DFT results

- SbInO3 in Cm: r2SCAN+rVV10 (remark: doubtful) reciprocal of the direction-averaged inverse hole effective mass 1.916 m0
- Mo4S6TeSe in Pm: GFN1-xTB (tight binding) (remark: doubtful: it relaxed to a cell whose proportions differ from the given one's by over 8%) lowest Γ-point phonon frequency excluding acoustic modes (imaginary reported as negative) 33.73 1/cm
- CGaV3 in No. 221: HSE06 (remark: doubtful) lowest Γ-point phonon frequency excluding acoustic modes (imaginary reported as negative) 177.8 1/cm
- Bi2P2ScTi3 in No. 156, P3m1 ordered phase, 24% dissimilar pairs: LDA (remark: doubtful: a label or description may not fit the structure that was computed) mean density of states in a window of roughly ±0.4 eV centred on EF 0.667 states/eV per atom